DFT results

Ti<sub>4</sub>SiPd (P-6m2, #187), using the Ru<sub>4</sub>SiPd cell parameters / GGA-PBE (remark: doubtful) / density of electronic states g(E) within roughly 0.2 eV on either side of the Fermi level 0.803 states/eV per atom
lutetium nickel borocarbide (LuNi<sub>2</sub>B<sub>2</sub>C) (I4/mmm, #139), biaxially strained by -1% in the (110) plane / r²SCAN / density of electronic states g(E) within roughly 0.2 eV on either side of the Fermi level 0.463 states/eV per atom / strain energy 2.910 meV/atom / average in-plane normal stress (+ tensile, − compressive) -4.310 GPa
L10 NiZn, [110] axis strained uniaxially by -1% / r²SCAN / density of electronic states g(E) within roughly 0.2 eV on either side of the Fermi level 0.292 states/eV per atom
NbMo3C2N2 (P3m1), +1.2% biaxial strain in the (0001) plane / GGA-PBEsol / density of electronic states g(E) within roughly 0.2 eV on either side of the Fermi level 0.286 states/eV per atom